Computed values

crystal & symmetry & case & method & result \\
\hline
Ag$_{2}$Al$_{6}$MoNi & No. 38 & -3% [100] uniaxial strain & PBEsol+DMFT & maximum long-time d-shell magnetic moment in the paramagnetic phase 0.085 Bohr magnetons; largest instantaneous d-electron local moment 1.643 Bohr magnetons; quasiparticle mass enhancement 1.069 \\
InLiPdZr & No. 129 & keeping the LiZrNiIn lattice & PBEsol+DMFT & maximum long-time d-shell magnetic moment in the paramagnetic phase 0.013 Bohr magnetons; largest instantaneous d-electron local moment 0.826 Bohr magnetons; quasiparticle mass enhancement 1.010 \\
CaCuO$_{2}$ & No. 11 & 2 GPa & PBEsol+DMFT & maximum long-time d-shell magnetic moment in the paramagnetic phase 0.846 Bohr magnetons; largest instantaneous d-electron local moment 0.937 Bohr magnetons \\
GaNi$_{2}$Ru & No. 123 & - & PBEsol+DMFT & maximum long-time d-shell magnetic moment in the paramagnetic phase 0.265 Bohr magnetons; largest instantaneous d-electron local moment 1.498 Bohr magnetons; quasiparticle mass enhancement 1.631 \\
CoFeGaV & No. 216 & -0.8% [001] uniaxial strain & PBEsol+DMFT & maximum long-time d-shell magnetic moment in the paramagnetic phase 0.518 Bohr magnetons; largest instantaneous d-electron local moment 1.776 Bohr magnetons; quasiparticle mass enhancement 1.762 \\
Mo$_{2}$NiW & No. 166 & - & PBEsol+DMFT & maximum long-time d-shell magnetic moment in the paramagnetic phase 0.107 Bohr magnetons; largest instantaneous d-electron local moment 1.766 Bohr magnetons; quasiparticle mass enhancement 1.180 \\
Al$_{2}$Au$_{2}$Co & No. 139 & keeping the CoCu$_{2}$Al$_{2}$ lattice & PBEsol+DMFT & maximum long-time d-shell magnetic moment in the paramagnetic phase 0.844 Bohr magnetons; largest instantaneous d-electron local moment 1.529 Bohr magnetons; quasiparticle mass enhancement 2.140 \\
Co$_{6}$Si$_{4}$Ti & No. 187 & - & PBEsol+DMFT & maximum long-time d-shell magnetic moment in the paramagnetic phase 0.172 Bohr magnetons; largest instantaneous d-electron local moment 1.606 Bohr magnetons; quasiparticle mass enhancement 1.390 \\